DFT results

Within PBE+D3(BJ), ZrTiN2Cl2 (space group Pmm2) is found to have a lowest optical phonon at the zone centre (negative if imaginary) of 78.14 cm⁻¹.
In experiments on GaN (P63mc) at ambient pressure, the electronic permittivity is 5.5 and the refractive index is 2.29 (300 K, infrared). Within PBEsol, wurtzite GaN (space group P63mc) (at 8 GPa) is found to have a lowest optical phonon at the zone centre (negative if imaginary) of 134.2 cm⁻¹, a mean electronic relative permittivity of 5.634, a long-wavelength refractive index (mean over directions) of 2.374 and a birefringence (extraordinary less ordinary index) of 0.038.
Within PET-OMat-S (machine-learned potential), ordered Ga0.5Al0.5N (space group P3m1) (-2.25% uniaxial strain along [0001]) is found to have a lowest optical phonon at the zone centre (negative if imaginary) of 184.3 cm⁻¹.
SrPbTi2O6 (space group I-42m) (on the lattice of SrCaTi2O6) was studied in PBEsol, where its lowest optical phonon at the zone centre (negative if imaginary) equals -66.14 cm⁻¹.
NbAu (space group P4/mmm) was studied in MACE-MPA-0 (machine-learned potential), where its lowest optical phonon at the zone centre (negative if imaginary) equals 94.35 cm⁻¹.
Within Tersoff (force field), GaAs (-1.6% biaxial strain in the (001) plane) is found to have a lowest optical phonon at the zone centre (negative if imaginary) of 356.2 cm⁻¹.
VCoSi2 (space group P4/mmm) was studied in PET-OMat-S (machine-learned potential), where its lowest optical phonon at the zone centre (negative if imaginary) equals 134.5 cm⁻¹.
Ga5C3N (space group P63mc) was studied in PET-OMat-S (machine-learned potential), where its lowest optical phonon at the zone centre (negative if imaginary) equals 47.93 cm⁻¹.